Computed values

According to RPBE ΔSCF on r2SCAN+rVV10 geometries, a surface Mo atom (bonded to 10 Mo, and to N of the adsorbate; level with the adsorbate-free surface's top heavy atom) beside intact adsorbed trisilylamine on bare Mo(110) (coverage 0.89 per nm²) (remark: its lab check passed, but had no case like this; partly dissociated, with a bond stretched by over 18%; at best metastable, as a reacted form is lower) has a Mo 3d5/2 BE (vs. EF, one-point calibration to experiment) of 227.82 eV and a Mo 3d5/2 BE shift from the substrate signal of -0.08 eV.